orthorhombic CuRhSnS₄ (Imma, #74); r²SCAN; static k value 13.9
tetragonal Fe₂HfF₈ (I4̄2m, #121); r2SCAN+U and HSE06; static k value 10.4
monoclinic CoP₂ (P2₁/c, #14); r²SCAN; static k value 29.5
orthorhombic U(PO₄)Cl (Cmcm, #63); r2SCAN+U and HSE06; static k value 13.4
tetragonal YAgOSe (P4/nmm, #129); r²SCAN; static k value 26.4
Li3AuS2 (Ibam); r²SCAN; static k value 9.2
orthorhombic KNaReH₉ (Pnma, #62); r²SCAN; static k value 6.9
RbScO2 (R-3m); r²SCAN; static k value 17.3
orthorhombic LuFeO3 (Pnma); r2SCAN+U and HSE06; static k value 24.3
phenakite-type LiGaSiO₄; r²SCAN; static k value 5.7
monoclinic SnHPO₄ (P2₁/c, #14); r2SCAN and r2SCAN+rVV10; static k value 22.0
triclinic SrCaMn(PO₄)₂ (P1̄, #2); r2SCAN+U and HSE06; static k value 9.0
tetragonal CaZrV₂O₈ (I4̄m2, #119); r²SCAN; static k value 15.5
tetragonal SrAu₂F₈ (I422, #97); r²SCAN; static k value 4.4
triclinic BaAu₂SnSe₃S (P1, #1); r2SCAN and r2SCAN+rVV10; static k value 12.7
delta-SrSiO₃; r²SCAN; static k value 8.0 [experiment: SrSiO3 (C2/c): static permittivity = 7 (approximate value)]